DFT results

| compound | symmetry | method | result |
|---|---|---|---|
| Tl2NbBr4Cl2 | C2/m | r2SCAN+rVV10 | Nb–Cl nearest-neighbor distance 2.35 Å; Nb–Br nearest-neighbor distance 2.61 Å; Tl–Br nearest-neighbor distance 3.32 Å |
| Co5Ni7 | Cmmm | r2SCAN | Co–Ni nearest-neighbor distance 2.44 Å; distance between nearest nickel atoms 2.44 Å; distance between nearest cobalt atoms 2.45 Å |
| Rb2Ho2NpSe6 | No. 12 | r2SCAN+rVV10 | Np–Se nearest-neighbor distance 2.83 Å; Ho–Se nearest-neighbor distance 2.85 Å; Rb–Se nearest-neighbor distance 3.42 Å |
| La4IrIn3 | No. 123 | r2SCAN | La–Ir nearest-neighbor distance 3.09 Å; La–In nearest-neighbor distance 3.43 Å |
| C6H6O6U | No. 58 | r2SCAN+rVV10 | H–C nearest-neighbor distance 1.08 Å; C–O nearest-neighbor distance 1.26 Å; U–O nearest-neighbor distance 1.77 Å |
| La4Cu3Al | Pmm2 | r2SCAN | distance between nearest copper atoms 2.65 Å; Cu–Al nearest-neighbor distance 2.67 Å; La–Cu nearest-neighbor distance 2.99 Å; La–Al nearest-neighbor distance 3.18 Å |
| Sc6Ni2Si | Immm | r2SCAN | distance between nearest nickel atoms 2.39 Å; Sc–Ni nearest-neighbor distance 2.51 Å; Sc–Si nearest-neighbor distance 2.76 Å |
| NpO2Cl | P21/m | r2SCAN+rVV10 | Np–O nearest-neighbor distance 2.02 Å; Np–Cl nearest-neighbor distance 2.78 Å |
| SrPdCu4 | No. 187 | r2SCAN | distance between nearest copper atoms 2.52 Å; Pd–Cu nearest-neighbor distance 2.57 Å; Sr–Cu nearest-neighbor distance 3.02 Å |
| Ba3Cu2F12 | No. 58 | r2SCAN | Cu–F nearest-neighbor distance 1.85 Å; Ba–F nearest-neighbor distance 2.60 Å |
| MgTaN2 | No. 123 | r2SCAN | Mg–N nearest-neighbor distance 2.13 Å; Ta–N nearest-neighbor distance 2.13 Å |
| VTe3 | No. 14 | r2SCAN+rVV10 | V–Te nearest-neighbor distance 2.64 Å |